Computed values

| crystal | symmetry | system | method | remark | result | lab value |
|---|---|---|---|---|---|---|
| AuCu4 | Immm | - | r2SCAN+D4 | - | density of states within about 0.2 eV of the Fermi level 0.280 states/eV per atom | - |
| Sc9ZrAl2 | P4/mmm | Sn(Al) defect, on 1 of 4 sublattice sites | r2SCAN+SOC | doubtful: it includes the strain energy of another functional's geometry | substitution energy -0.8 eV | - |
| RhSn2 | Fm-3m | - | DFT-HSE06 | - | calculated band gap 0.0 eV | RhSn2 (C16, I4/mcm): band gap = 0 eV (a metal, no gap) |
| Pt5S3Se5Te2 | P3m1 | Bi(Se) defect (site 5 of 5), 5% Bi doping | rVV10 | - | density of states within about 0.4 eV of the Fermi level 0.331 states/eV per atom | - |
| Pd7Ni | Fm-3m | - | r2SCAN+rVV10 | - | density of states within about 0.4 eV of the Fermi level 1.250 states/eV per atom; spin polarisation near the Fermi level -48.87 %; largest spin moment on one atom 1.128 μB | - |
| Cu2InSe2S | Cc | - | DFT-PBEsol | - | energy of formation -0.4 eV/atom | - |
| yttrium scandate | R3 | - | PBE0 | - | calculated widest gap near the Fermi level 6.843 eV; calculated gap between filled and empty levels 6.843 eV | YScO3 (phase not stated): band gap = 5.8 eV (film, co-sputtered on Ge) |
| Ru4CoNi3 | Imm2 | - | DFT-r2SCAN | - | lattice constant a 2.632 Å; lattice constant b 16.29 Å; lattice constant c 4.556 Å; density 10.87 g/cm³; mean distance to the nearest neighbour 2.534 Å; mean distance from Co to its 12 nearest neighbours 2.584 Å | - |
| Pb8Sn4S9BrSe2 | Cm | small pair separation | rVV10 | doubtful: a label or description may not fit the structure that was computed | interaction energy of the pair (negative for attraction) 0.407 eV | - |
| NaAgGa2S4 | I-4 | neutral Ga vacancy (site 2 of 2), 32-atom cell | DFT-PBEsol | doubtful: the moment doesn't fit the electron count, so bands are partly filled on this k-mesh | net spin moment of the cell 1.828 μB; largest spin moment on one atom 0.130 μB | - |
| Al3PSb2 | P3m1 | Ge(P) defect (site 2 of 2), on 1 of 8 sublattice sites | DFT-HSE06 | - | substitution energy 1.8 eV | - |
| KAlS2 | C2/c | neutral V(S) defect, 32-atom simulation cell | vdW-DF2 | - | calculated widest gap near the Fermi level 2.477 eV; calculated gap between filled and empty levels 2.477 eV | - |